First-principles data

Task: estimate the r2SCAN+rVV10 result for tetragonal magnesium zinc selenide MgZnSe2 (space group #122).
Answer: volume 24.2 Å³/atom